When Ta₃Te₂Se₄ [No. 187] is calculated with r2SCAN+rVV10, the tantalum 5d occupation number per atom is 3.9, the occupied Ta 5d band center relative to the Fermi level is -2.77 eV, the tellurium 5s occupation number per atom is 1.8, the occupied Te 5s band center relative to the Fermi level is -11.05 eV, the tellurium 5p occupation number per atom is 4.1 and the occupied Te 5p band center relative to the Fermi level is -2.81 eV. When Co₂Ti₃Zr₂ [No. 12] is calculated with r2SCAN, the zirconium 4d occupation number per atom is 3.1, the occupied Zr 4d band center relative to the Fermi level is -1.58 eV, the titanium 3d occupation number per atom is 3.0, the occupied Ti 3d band center relative to the Fermi level is -1.59 eV, the cobalt 3d occupation number per atom is 7.9 and the occupied Co 3d band center relative to the Fermi level is -2.02 eV.